Relaxed structures from a DFT study of the aqueous equilibrium [Ga(H2O)6]³⁺ + C7H5N2⁻ ⇌ [Ga(C7H6N2)(OH)(H2O)4]²⁺ + H2O; ligand, in any protonation state: benzimidazole

They can include metastable forms and fragments. Learned potentials proposed many of the starting structures.

A dissolved species (7 C, 1 Ga, 15 H, 2 N and 5 O atoms, charge +2, singlet), relaxed in B3LYP-D4 in a continuum of water:
30
pbc="F F F"
Ga -0.717 -1.198 -0.844
C 1.756 1.364 1.444
C 2.18 2.645 1.808
C 1.545 3.713 1.181
C 0.526 3.507 0.224
C 0.107 2.228 -0.137
C 0.738 1.146 0.49
N 0.561 -0.235 0.363
C 1.426 -0.81 1.193
N 2.155 0.102 1.854
H 2.969 2.793 2.548
H 1.841 4.734 1.432
H 0.056 4.373 -0.246
H -0.676 2.075 -0.879
H 1.543 -1.882 1.33
O -0.296 -0.277 -2.398
O -2.146 -2.452 -1.759
O -2.309 -0.001 -0.3
O -1.267 -2.353 0.792
O 0.618 -2.738 -1.173
H 2.878 -0.114 2.539
H -0.838 -0.57 -3.144
H -1.797 -2.975 -2.502
H -2.924 -1.982 -2.107
H -3.095 -0.45 0.057
H -2.623 0.585 -1.01
H -1.446 -1.875 1.62
H -2.04 -2.92 0.629
H 0.353 -3.635 -0.908
H 0.919 -2.798 -2.096

A dissolved species (7 C, 1 Ga, 13 H, 2 N and 4 O atoms, charge +2, singlet), relaxed in B3LYP-D4 in a continuum of water:
27
pbc="F F F"
Ga -0.16 -1.886 0.27
C 0.396 2.237 0.114
C 0.39 3.44 -0.598
C 0.056 3.36 -1.948
C -0.259 2.127 -2.563
C -0.252 0.931 -1.849
C 0.082 1.004 -0.492
N 0.184 0.015 0.489
C 0.538 0.621 1.623
N 0.674 1.94 1.441
H 0.636 4.387 -0.116
H 0.038 4.273 -2.548
H -0.514 2.113 -3.625
H -0.493 -0.023 -2.322
H 0.697 0.121 2.577
O 1.829 -2.318 0.65
O -2.174 -1.503 0.083
O -0.551 -2.635 2.052
O -0.235 -2.856 -1.26
H 0.938 2.603 2.169
H 2.231 -1.96 1.462
H 2.077 -3.259 0.615
H -2.74 -2.264 -0.136
H -2.617 -1.027 0.807
H 0.057 -3.309 2.407
H -1.461 -2.938 2.225
H 0.632 -3.194 -1.529

A dissolved species (7 C, 1 Ga, 15 H, 2 N and 5 O atoms, charge +2, singlet), relaxed in B3LYP-D4 in a continuum of water:
30
pbc="F F F"
Ga -1.418 -0.24 -1.161
C 0.88 0.115 0.889
C 0.362 -0.499 2.038
C 1.169 -0.516 3.174
C 2.459 0.057 3.178
C 2.984 0.671 2.044
C 2.17 0.688 0.909
N 2.365 1.207 -0.361
C 1.27 0.966 -1.092
N 0.346 0.312 -0.391
H -0.633 -0.943 2.045
H 0.793 -0.986 4.085
H 3.057 0.02 4.092
H 3.979 1.12 2.035
H 1.166 1.274 -2.13
O -1.295 -2.056 -0.181
O -0.385 -0.975 -2.824
O -2.405 0.718 0.395
O -3.035 -0.841 -1.854
O -1.462 1.582 -2.185
H 3.195 1.695 -0.697
H -0.433 -2.506 -0.136
H -1.928 -2.706 -0.53
H 0.394 -1.534 -2.658
H -0.972 -1.493 -3.401
H -1.999 0.863 1.267
H -3.289 0.349 0.562
H -3.546 -0.116 -2.24
H -1.763 1.518 -3.108
H -2.024 2.256 -1.765

A dissolved species (7 C, 1 Ga, 15 H, 2 N and 5 O atoms, charge +2, singlet), relaxed in B3LYP-D4 in a continuum of water:
30
pbc="F F F"
Ga 0.288 -0.205 1.814
C 0.133 0.849 -2.294
C -0.354 0.691 -3.595
C -1.3 -0.312 -3.789
C -1.741 -1.124 -2.721
C -1.25 -0.965 -1.427
C -0.296 0.042 -1.219
N 0.38 0.469 -0.069
C 1.168 1.476 -0.443
N 1.053 1.732 -1.752
H -0.007 1.327 -4.411
H -1.712 -0.474 -4.787
H -2.486 -1.899 -2.914
H -1.596 -1.596 -0.609
H 1.83 2.031 0.217
O 0.208 -0.923 3.527
O 0.432 1.777 2.466
O 0.22 -2.154 1.131
O 2.376 -0.205 1.852
O -1.774 0.06 1.801
H 0.772 -2.403 0.37
H 2.718 -0.672 2.634
H 1.057 1.916 3.199
H 0.018 -0.242 4.188
H -2.305 0.102 0.988
H 1.561 2.461 -2.25
H -0.415 2.152 2.762
H 2.847 -0.577 1.086
H -2.242 -0.539 2.408
H 0.419 -2.794 1.836

A dissolved species with 12 outer waters (7 C, 1 Ga, 39 H, 2 N and 17 O atoms, charge +2, singlet), relaxed in B3LYP-D4 in a continuum of water:
66
pbc="F F F"
Ga 0.303 -0.413 0.333
C 2.776 2.28 2.534
C 3.157 3.573 2.905
C 2.414 4.62 2.367
C 1.329 4.381 1.494
C 0.953 3.091 1.128
C 1.696 2.029 1.659
N 1.586 0.648 1.495
C 2.544 0.101 2.233
N 3.276 1.033 2.869
H 3.995 3.745 3.583
H 2.673 5.649 2.627
H 0.77 5.232 1.096
H 0.116 2.917 0.457
H 2.731 -0.966 2.322
O 0.785 0.558 -1.241
O -1.02 -1.597 -0.751
O -1.279 0.736 0.828
O -0.152 -1.496 2.027
O 1.669 -1.886 0.068
H 4.062 0.838 3.486
H 0.477 0.085 -2.028
H -0.551 -2.018 -1.523
H -1.744 -1.038 -1.171
H -2.066 0.205 1.143
H -1.608 1.359 0.125
H -0.587 -0.966 2.752
H -0.745 -2.263 1.868
H 1.366 -2.818 0.268
H 2.114 -1.912 -0.819
O -2.833 -0.155 -2.038
H -2.45 -0.315 -2.936
H -2.645 0.788 -1.822
O -1.409 -0.698 -4.3
H -0.793 -1.367 -3.92
H -1.813 -1.127 -5.069
O -2.181 2.346 -1.129
H -2.796 3.072 -0.943
H -1.378 2.744 -1.56
O 0.847 -4.357 0.651
H 0.938 -4.973 -0.093
H -0.122 -4.247 0.78
O -1.51 -0.171 3.919
H -1.224 0.75 4.026
H -2.336 -0.117 3.402
O -5.009 -0.588 -0.425
H -4.323 -0.52 -1.13
H -5.498 -1.402 -0.619
O 0.189 2.974 -2.229
H 0.492 2.121 -1.811
H 0.682 3.671 -1.771
O -1.758 -3.501 1.039
H -1.767 -2.941 0.231
H -2.589 -3.998 1.064
O 2.847 -1.858 -2.374
H 3.194 -0.93 -2.291
H 3.614 -2.432 -2.519
O -3.334 -0.728 1.719
H -4.01 -0.698 0.993
H -3.003 -1.642 1.706
O 3.392 0.702 -1.736
H 3.527 1.373 -2.421
H 2.415 0.738 -1.518
O 0.234 -2.494 -2.953
H 1.197 -2.301 -2.86
H 0.171 -3.428 -3.204

A dissolved species with 12 outer waters (7 C, 29 H, 2 N and 12 O atoms, charge -1, singlet), relaxed in B3LYP-D4 in a continuum of water:
50
pbc="F F F"
C 0.991 1.792 1.47
C 1.373 2.663 2.502
C 2.524 3.428 2.313
C 3.283 3.334 1.124
C 2.913 2.472 0.092
C 1.758 1.695 0.273
N 1.144 0.769 -0.555
C 0.081 0.356 0.152
N -0.079 0.918 1.364
H 0.787 2.737 3.422
H 2.848 4.116 3.099
H 4.179 3.952 1.014
H 3.501 2.401 -0.827
H -0.613 -0.391 -0.234
O -0.386 -1.071 3.344
H -0.29 -0.324 2.7
H -1.336 -1.044 3.593
O -2.049 -2.834 -0.411
H -1.369 -2.879 0.307
H -2.464 -1.947 -0.344
O -3.262 -0.276 -0.526
H -3.129 0.263 0.293
H -4.223 -0.347 -0.63
O 2.333 -2.75 0.176
H 2.201 -2.319 -0.705
H 2.748 -3.604 -0.019
O 2.034 -0.006 -4.562
H 1.593 -0.539 -5.241
H 2.041 -0.578 -3.755
O -2.746 1.094 1.803
H -3.031 2.019 1.859
H -1.739 1.114 1.732
O -0.098 -3.11 1.494
H -0.173 -2.399 2.175
H 0.766 -2.961 1.045
O -0.689 -2.274 -2.755
H -1.129 -2.567 -1.919
H -1.155 -1.429 -2.962
O 0.295 1.68 -3.089
H 0.852 1.179 -3.724
H 0.64 1.388 -2.207
O 1.829 -1.371 -2.164
H 0.921 -1.723 -2.357
H 1.66 -0.541 -1.633
O -3.159 -0.768 3.767
H -3.376 -0.349 4.613
H -3.118 -0.027 3.115
O -2.026 0.151 -3.049
H -1.249 0.759 -3.025
H -2.407 0.146 -2.145

A dissolved species (7 C, 1 Ga, 15 H, 2 N and 5 O atoms, charge +2, singlet), relaxed in B3LYP-D4 in a continuum of water:
30
pbc="F F F"
Ga -0.515 -0.427 1.485
C 0.024 0.652 -2.57
C 0.813 0.709 -3.723
C 2.1 0.188 -3.623
C 2.579 -0.369 -2.415
C 1.79 -0.424 -1.269
C 0.492 0.098 -1.359
N -0.537 0.197 -0.418
C -1.563 0.777 -1.033
N -1.273 1.064 -2.311
H 0.433 1.141 -4.65
H 2.755 0.209 -4.497
H 3.595 -0.768 -2.381
H 2.162 -0.858 -0.343
H -2.525 0.997 -0.575
O 1.3 0.479 1.873
O 0.175 -2.118 1.158
O -1.342 1.402 2.016
O -0.678 -0.708 3.571
O -2.493 -1.015 1.411
H -1.912 1.509 -2.969
H 1.321 1.129 2.595
H 2.025 -0.147 2.043
H 0.318 -2.611 1.978
H -1.401 1.541 2.977
H -0.92 2.199 1.649
H -1.172 -1.506 3.824
H 0.179 -0.768 4.028
H -2.615 -1.976 1.498
H -3.114 -0.597 2.032

A dissolved species (7 C, 1 Ga, 13 H, 2 N and 4 O atoms, charge +2, singlet), relaxed in B3LYP-D4 in a continuum of water:
27
pbc="F F F"
Ga -0.936 -0.446 -1.752
C 0.226 1.381 1.819
C 1.071 1.488 2.927
C 2.093 0.547 3.023
C 2.264 -0.462 2.048
C 1.42 -0.565 0.945
C 0.39 0.378 0.841
N -0.614 0.556 -0.116
C -1.339 1.608 0.27
N -0.872 2.124 1.411
H 0.93 2.27 3.675
H 2.78 0.589 3.871
H 3.079 -1.179 2.164
H 1.549 -1.345 0.195
H -2.199 2.005 -0.267
O 0.931 0.085 -2.474
O -2.71 -1.165 -0.99
O -1.841 0.138 -3.213
O -0.238 -2.281 -1.579
H -0.875 -3.018 -1.604
H -3.273 -1.664 -1.607
H -1.266 0.588 -3.85
H 1.715 -0.15 -1.947
H -1.269 2.933 1.889
H 1.123 -0.194 -3.386
H -2.669 -1.687 -0.169
H 0.53 -2.533 -2.123

A dissolved species (7 C, 1 Ga, 15 H, 2 N and 5 O atoms, charge +2, singlet), relaxed in B3LYP-D4 in a continuum of water:
30
pbc="F F F"
Ga 0.527 -0.21 -1.76
C -0.766 -0.496 2.271
C -1.077 0.063 3.514
C -0.907 1.44 3.638
C -0.441 2.224 2.559
C -0.134 1.662 1.322
C -0.304 0.277 1.184
N -0.089 -0.591 0.106
C -0.405 -1.813 0.531
N -0.812 -1.8 1.807
H -1.432 -0.555 4.34
H -1.136 1.924 4.59
H -0.319 3.3 2.699
H 0.228 2.274 0.497
H -0.347 -2.718 -0.067
O -1.073 -1.37 -2.441
O 1.038 0.21 -3.497
O -0.615 1.511 -1.811
O 1.6 -2.005 -1.702
O 2.224 0.721 -1.004
H -1.946 -1.193 -2.049
H 1.794 -0.323 -3.781
H -1.491 1.503 -1.389
H 2.585 1.4 -1.599
H 1.516 -2.548 -2.505
H -1.099 -2.623 2.335
H 2.265 1.091 -0.106
H -0.752 1.825 -2.722
H -1.188 -1.29 -3.403
H 2.555 -1.888 -1.557

A dissolved species (7 C, 1 Ga, 15 H, 2 N and 5 O atoms, charge +2, singlet), relaxed in B3LYP-D4 in a continuum of water:
30
pbc="F F F"
Ga -1.752 -0.134 -0.574
C 2.233 -0.6 0.811
C 3.477 -0.091 1.195
C 3.625 1.293 1.151
C 2.567 2.133 0.739
C 1.33 1.621 0.355
C 1.169 0.228 0.394
N 0.081 -0.598 0.088
C 0.478 -1.85 0.313
N 1.747 -1.895 0.74
H 4.286 -0.751 1.514
H 4.579 1.739 1.442
H 2.723 3.214 0.72
H 0.52 2.276 0.038
H -0.136 -2.736 0.172
O -0.944 1.288 -1.835
O -2.003 1.169 1.026
O -3.409 0.352 -1.262
O -2.512 -1.637 0.664
O -1.534 -1.636 -2.009
H -1.58 1.575 -2.512
H -4.134 0.011 -0.72
H -2.927 -1.303 1.478
H -2.246 -1.595 -2.671
H -1.259 1.577 1.501
H -0.7 -1.659 -2.51
H 2.253 -2.748 0.974
H -0.118 1.078 -2.304
H -2.637 1.883 0.842
H -3.177 -2.206 0.239

A dissolved species with 12 outer waters (7 C, 1 Ga, 39 H, 2 N and 17 O atoms, charge +2, singlet), relaxed in B3LYP-D4 in a continuum of water:
66
pbc="F F F"
Ga -0.477 0.173 0.016
C 0.053 1.83 -3.883
C 0.814 2.022 -5.04
C 2.076 1.433 -5.06
C 2.554 0.679 -3.965
C 1.792 0.492 -2.814
C 0.522 1.085 -2.778
N -0.479 1.078 -1.807
C -1.493 1.775 -2.304
N -1.221 2.244 -3.533
H 0.432 2.602 -5.881
H 2.709 1.554 -5.942
H 3.548 0.23 -4.024
H 2.165 -0.09 -1.973
H -2.434 1.96 -1.793
O 1.452 0.629 0.341
O -0.058 -1.559 -0.67
O -1.008 1.999 0.838
O -0.731 -0.473 1.934
O -2.481 -0.217 -0.244
H -1.856 2.804 -4.099
H 1.714 1.548 0.614
H 1.979 -0.024 0.879
H 0.705 -1.963 -0.232
H -0.586 2.161 1.727
H -0.724 2.784 0.286
H -0.919 -1.443 2.038
H -0.02 -0.26 2.601
H -2.677 -1.185 -0.189
H -3.081 0.274 0.375
O -0.625 -2.118 -3.239
H 0.178 -2.312 -3.743
H -0.318 -1.895 -2.319
O -1.176 -3.13 2.183
H -1.655 -3.489 2.945
H -1.738 -3.293 1.387
O 0.032 4.056 -0.513
H 0.877 3.94 -0.021
H -0.297 4.93 -0.252
O 0.346 2.536 3.103
H 0.676 1.68 3.474
H -0.026 3.041 3.842
O 2.752 -1.155 1.826
H 2.34 -2.056 1.724
H 3.709 -1.274 1.737
O -2.623 -3.946 -2.822
H -2.306 -4.851 -2.967
H -1.861 -3.362 -3.068
O -3.742 1.565 1.319
H -3.896 1.33 2.247
H -2.843 1.957 1.301
O -2.291 -2.932 -0.251
H -2.541 -3.417 -1.07
H -1.389 -2.552 -0.456
O 2.062 3.14 1.095
H 2.976 3.388 1.299
H 1.579 3.1 1.956
O 1.193 0.056 3.718
H 1.917 -0.364 3.201
H 1.068 -0.483 4.537
O 1.51 -3.538 1.651
H 1.561 -4.002 0.802
H 0.546 -3.447 1.838
O 0.791 -1.416 6.001
H 1.101 -2.332 5.914
H -0.155 -1.5 6.204
